Simulation summary

Q: What does harmonic transition-state theory on rev-vdW-DF2 give for *CH2NH2 → *CH2NH + *H on the Al/Co-terminated CoAl(110) facet (remark: this method missed its lab check on barriers)?
A: The log10 k_fwd (s⁻¹) at 200 °C is 5.7, the log10 k_fwd (s⁻¹) at 300 °C is 7.0, the log10 k_fwd (s⁻¹) at 400 °C is 7.9 and the log10 k_b (s⁻¹ per site, unit coverages) at 300 °C is -1.4.

Task: estimate the harmonic transition-state theory on optB88-vdW//rev-vdW-DF2 result for the reaction Ru(dmpd)* + O* → Ru* + CH3C(CH2)CHC(CH2)(CH3)O* on Ru(10-15) (dmpd: 2,4-dimethylpentadienyl) (remark: the same calculation in rev-vdW-DF2 missed its lab check on barriers; a much lower path may exist; an earlier saddle may be higher).
Answer: common logarithm of the rate constant of the forward reaction in s⁻¹ per site, at 200 °C and unit coverages -10.7, common logarithm of the rate constant of the forward reaction in s⁻¹ per site, at 300 °C and unit coverages -6.6, common logarithm of the rate constant of the forward reaction in s⁻¹ per site, at 400 °C and unit coverages -3.8 and log10 k_b (s⁻¹ per site, unit coverages) at 300 °C 7.8